Simulation summary

## wurtzite GaN [P63mc], Zn on Ga's site next to a vacancy of N, charge +1, spin 1/2, about Cs symmetry, nucleus: Ga with 4 N at 1.93 to 1.98 Å, 3.07 Å from the atom with the most spin, mean of 2 alike
HSE06 hybrid DFT results
remark: this charge is never the stable one
⁶⁹Ga quadrupole coupling constant: 10.0 MHz
asymmetry of the EFG tensor: 0.50
∫(ρ↑ − ρ↓) dV over the atom's Voronoi cell: 0.004 electrons
l = 0 projected spin population in the atom's PAW sphere: 0.001 electrons
PAW-sphere p spin population of the atom: 0.002 electrons
d contribution to the site's PAW-sphere spin magnetisation: 0.001 electrons